Computed values

Within G0W0@ωB97X-D3(BJ)//ωB97X-D3(BJ), gaseous N2H2 (name: diazene) (remark: not checked against measurements) is found to have an ionisation energy of occupied level 5, counted from the highest, degenerate levels grouped of 23.3 eV and an ionisation energy of occupied level 6, counted from the highest, degenerate levels grouped of 32.5 eV.